Computed values

We ran DFT-HSE06 on the Be_Si defect (4-fold site) in hexagonal BaSi4O9 (space group P-6c2) (1 of 8 replaced) and found that its cell length a is 6.530 Å, its unit-cell parameter c is 9.348 Å, its ⟨dNN⟩ (dopant site, 4-fold coordination) is 1.634 Å and its change in average atomic volume is 0.168 %.

We ran r2SCAN+SOC on the (101) surface of BaTiPt (space group P4/nmm) (11.6 Å film) and found that its theoretical VBM–CBM gap is 0.00 eV.

We ran DFT-PBEsol on the Ag_Pt defect (next to 4 Au and 8 Pt) in tetragonal Pt6AuIn (space group P4/mmm) (1 of 24 replaced) and found that its density of states within about 0.4 eV of the Fermi energy is 0.845 states/eV per atom.

When the (100) surface of LiSrBi (space group P4/nmm) (9.6 Å film) is calculated with MVS, the EA is 2.20 eV.

When a 2D sheet of monoclinic ScSb5Se6Te3 (space group Cm) (1 ML) is calculated with DFT (LDA), the theoretical direct band gap is 1.028 eV.

When the neutral W_Co defect (next to 2 Co, 6 Rh, 2 Ti and 2 W) in tetragonal TiWRh3Co3 (space group P-4m2) (32-atom supercell, referenced to the pure elements) is calculated with DFT-HSE06 (remark: doubtful: it includes the strain energy of another functional's geometry), the defect formation enthalpy ΔHf is 0.45 eV.

When BaCaCu2Si2 (space group P-3m1) is calculated with vdW-DF3-opt1 (remark: doubtful: it includes the strain energy of another functional's geometry), the E_form is -0.36 eV atom⁻¹.

When the (100) surface of K2CdSiTe4 (space group I-42m) (12.7 Å film) is calculated with DFT-HSE06, the ionisation energy is 5.79 eV.

We ran DFT-HSE06 on a (110) film of NbVMn2 (about 10 Å thick, with Re for the outermost Mn) and found that its work function is 5.08 eV.

When Ti2Sn3S6Se4 (space group P-1) is calculated with BEEF-vdW, the density of states within about 0.4 eV of the Fermi energy is 0.215 states/eV per atom.

When a (11-20)-oriented surface of hexagonal TiZnGa (space group P6_3/mmc) (slab thickness = 8.4 Å) is calculated with mBEEF, the density of states within about 0.2 eV of the Fermi energy is 0.638 states/eV per atom.

When a film, in (010) orientation, of La2AgSi (thickness ≈ 9 Å, indices referred to the ordered cell) is calculated with DFT-r2SCAN, the work function is 2.83 eV.

We ran v2-sregTM on the In_Sb defect (8-fold site) in hexagonal Ce3TiSb5 (space group P6_3/mcm) (1 of 20 replaced) and found that its density of states within about 0.4 eV of the Fermi energy is 1.140 states/eV per atom, its spin polarization near the Fermi level is 56.82 %, its total spin moment per cell is 9.96 μB and its maximum atom-resolved spin moment is 0.804 μB.

When the Mg_Ti defect in cubic Ti6PdSb (space group Pm-3) (with 16.7% magnesium) is calculated with DFT (LDA), the density of states within about 0.4 eV of the Fermi energy is 1.097 states/eV per atom.

We ran DFT-HSE06 on a 2D sheet of monoclinic ordered Sn0.5Ge0.5Se (space group P2_1/m) (2-layer stack) and found that its theoretical VBM–CBM gap is 1.52 eV.

We ran HISS on the Li_Ni defect in tetragonal Zr4FeNi (space group I422) (1 of 4 replaced) (remark: doubtful: the cell isn't fully relaxed) and found that its density of states within about 0.4 eV of the Fermi energy is 0.665 states/eV per atom.